{"compound": "MgTiNi4", "space_group": "F-43m", "system": "neutral antisite Ni on the Ti sublattice (NiTi), 24-atom host supercell", "method": "LDA", "density of states within about 0.4 eV of the Fermi level [states/eV per atom]": 1.013}